optPBE-vdW run on CuAl2-type Ta2Ni (I4/mcm), Ta-site In, substituted fraction x = 1/16 finished: density of states within about 0.4 eV of the Fermi level = 0.917 states/eV per atom
PBEsol run on Nb4AlB (P4/mcc), (101) surface, 3.9 Å film finished: surface energy = 2.60 J/m2